Calculated properties

1. bare GaN(10-10) surface, ordered monolayer of the carboxylic acid C11H5F17O2 (R-COOH → RCOO* + H*, R = 1H,1H,2H,2H-perfluorodecyl, H* on a surface anion): rev-vdW-DF2 (remark: this kind of calculation missed its lab check) surface density that minimises the energy per adsorbed molecule (2.03, 2.43 and 3.04 compared) 3.04 molecules/nm²
2. bare (010) surface of β-Ga₂O₃, band of the antisymmetric Si-C stretch of CH3 bonded to Si (mixed with the rock of CH3 bonded to Si; one mode per cell) at the reacting site after the step SiMe3(NMe2) → SiMe3* + NMe2*, 1.4 nm² supercell: DFT-PBEsol (remark: not checked against measurements; the product may have lower forms; rough, from few k-points) in-plane IR intensity per cell (x + y) 1.5 km/mol
3. In1 P1 (#216), substitutional Si on the P site at a perfect screw dislocation, Burgers vector 1/2⟨110⟩, line along ⟨110⟩, core structure: glide set, reconstructed with a double period, one defect per 16.7 Å of line: DFT-r2SCAN (remark: not checked against measurements) ε(+1/-1) − E_VBM,bulk at the core 0.54 eV, (0/-1) transition level above the bulk valence band maximum for the defect in bulk material 0.08 eV
4. atomic B on the Si/Ti-terminated C54-TiSi2(131) surface, axes a < b < c, 1.4 B atoms/nm², most stable site: RPBE on rescaled rev-vdW-DF2 geometries (remark: the same calculation in rev-vdW-DF2 missed its lab check on pure metals) boron adsorption energy ΔE_ads referenced to BH₃(g) − 3/2 H₂(g) (negative values are exothermic) -0.56 eV
5. O3 Pb1 Zr1 (#55), manganese in an interstitial position (Mnᵢ), chemical potentials referenced to the elemental phases: rev-vdW-DF2 with HSE06 band edges (remark: a lower state may be missing; not checked against measurements) formation energy (EF = Eg/2) 0.10 eV, energetically most favorable charge state, Fermi level halfway between VBM and CBM 3 e
6. Ga_Si substitutional defect near the SiO₂/Al₀.₂₅Ga₀.₇₅N interface, polar-face model, 1.2 Å into the amorphous SiO2 from interface 2, the N face, (000-1), of Al0.25Ga0.75N against SiO2, at a site bonded to 1 N + 3 O, Fermi level at the VBM of Al0.25Ga0.75N, against α-Ga and Si: HISS (remark: one site in one model; a hybrid's energy for a metal is a doubtful reference; not checked against measurements) defect formation energy in charge state 0 4.15 eV, defect formation energy in charge state -1 5.23 eV
7. hydroxyl-terminated monoclinic HfO₂ (-111) (terminal OH: 2.3 nm⁻², bridging OH: 2.3 nm⁻², H₂O: 2.3 nm⁻²), surface O atom (bonded to 3 Hf, and to Sn of the adsorbate; 1.6 Å below the adsorbate-free surface's top heavy atom) beside the adsorbed product of the step O-H* + Sn(NMe2)4 → O-Sn(NMe2)3* + HNMe2, adsorbed at an areal density of 0.76/nm²: HSE06 ΔSCF on r2SCAN+rVV10 geometries (remark: its lab check passed, but had no case like this; the product may have lower forms) O 1s binding energy (referenced to the vacuum level of the adsorbate-free surface, calibrated to one measured line) 534.61 eV, XPS chemical shift of O 1s from the substrate component -0.11 eV
8. SiO₂ (amorphous, surface OH: 4.1 nm⁻²), gain peak (mostly the O-H stretch of hydrogen-bonded OH bonded to Si) in the infrared difference spectrum (after less before, reacting groups only, field normal to the surface, 20 cm-1 line width) of the step O-H* + SiMe3Cl → O-SiMe2Cl* + CH4, 1.5 nm² supercell: r2SCAN+rVV10 (remark: not checked against measurements; one small patch, and a learned potential made the glass; the product may have lower forms) increase in infrared intensity per cell (equivalent single line of the same height) 12 km/mol
9. gas-phase protolysis Ti(NH2)2CpCl + NH3 → Ti(NH2)3Cp + HCl: transition-state theory with Eckart tunneling on ωB97M-V//ωB97X-D3(BJ) (remark: this method missed its lab check on rates; a lower saddle may exist) common logarithm of the high-pressure limiting rate coefficient in cm³ molecule⁻¹ s⁻¹ at 100 °C -26.0, common logarithm of the high-pressure limiting rate coefficient in cm³ molecule⁻¹ s⁻¹ at 200 °C -23.1, common logarithm of the high-pressure limiting rate coefficient in cm³ molecule⁻¹ s⁻¹ at 300 °C -21.2, common logarithm of the high-pressure limiting rate coefficient in cm³ molecule⁻¹ s⁻¹ at 400 °C -19.8
10. O vacancy close to the Si(001)/HfSiO₄ interface, 7.1 Å into the amorphous HfSiO4 from interface 1, the upper (001) face of Si against HfSiO4, at a site bonded to 2 Hf + 1 Si, Fermi level at the VBM of Si, against O2 molecules: DFT-r2SCAN (remark: one site in one model; not checked against measurements) defect formation energy in charge state +1 6.41 eV, defect formation energy in charge state 0 6.33 eV
11. H₂O₂ + Ge(OH)(GeH₃)₂(OGeH₃) → Ge(OH)(OOH)(GeH₃)₂ + GeH₃(OH) (in water), 1 molar in pure water, molecules treated as undissociated, explicit solvent omitted: PBE0-D3(BJ)/SMD//B3LYP-D4 (remark: checked against only a few measurements) Gibbs free energy of reaction at 25 °C 3.1 kJ mol⁻¹
12. amorphous phase of In-Ga-Zn-O with 2:1:2 cation stoichiometry, Zn atom (with a share of the trapped electrons; neighbours O at 1.91 and 1.97 Å; nearest metal Ga at 2.49 Å; 1.5 Å from the defect) at an O vacancy (charge 0; the missing O was bonded to 2 In, 1 Ga and 1 Zn; nearest metals Zn at 1.5 Å, Ga at 1.6 Å, In at 2.7 Å, In at 2.7 Å and Zn at 3.2 Å): HSE06 ΔSCF on r2SCAN geometries (remark: not checked against measurements; a learned potential made the glass) Zn 2p core-level shift (CLS) from the mean Zn binding energy in the pristine film 0.19 eV
13. gaseous C6F5, name: pentafluorophenyl radical: G0W0@ωB97X-D3(BJ)//ωB97X-D3(BJ) (remark: not checked against measurements) vertical ionization energy from occupied level 1 (counted from the HOMO, degenerate levels as one) 10.1 eV, vertical ionization energy from occupied level 2 (counted from the HOMO, degenerate levels as one) 10.3 eV, vertical ionization energy from occupied level 3 (counted from the HOMO, degenerate levels as one) 10.5 eV, vertical ionization energy from occupied level 4 (counted from the HOMO, degenerate levels as one) 11.9 eV, vertical ionization energy from occupied level 5 (counted from the HOMO, degenerate levels as one) 13.4 eV, vertical ionization energy from occupied level 6 (counted from the HOMO, degenerate levels as one) 14.3 eV
14. monoclinic ZrO2 (P21/c), Cl on O's site next to Ta on Zr's site, charge -1, spin 1/2, on the O site with 3 Zr at a mean 2.09 Å, about C1 symmetry, nucleus: Cl with 1 Ta at 2.39 Å, 2 Zr at 2.45 to 2.60 Å and 3 O at 2.62 to 2.73 Å, part of the defect, 2.39 Å from the atom with the most spin: r2SCAN on HSE06 geometries (remark: this charge is never the stable one) spin density integrated over the atom's Voronoi cell 0.028 electrons
15. gaseous AlF(OH), name: fluoro(hydroxo)aluminium: G0W0@ωB97X-D3(BJ)//ωB97X-D3(BJ) (remark: not checked against measurements) vertical ionization energy from occupied level 7 (counted from the HOMO, degenerate levels as one) 17.9 eV, vertical ionization energy from occupied level 8 (counted from the HOMO, degenerate levels as one) 31.0 eV, vertical ionization energy from occupied level 9 (counted from the HOMO, degenerate levels as one) 35.8 eV
16. F substituting for Cu at the Σ5 (310)[001] symmetric tilt grain boundary in fcc Cu, one F atom per 0.20 nm² of boundary, pulled along its normal at 0 K with the lateral lattice held, 40-site bicrystal 3.6 Å across at its narrowest with boundaries 12 Å apart, strain counted from the clean bicrystal's length, tension positive: DFT-r2SCAN stress along the loading direction at 0% strain 1.2 GPa, stress along the loading direction at 3% strain 6.0 GPa, stress along the loading direction at 6% strain 9.9 GPa, stress along the loading direction at 9% strain 11.7 GPa, stress along the loading direction at 12% strain 12.9 GPa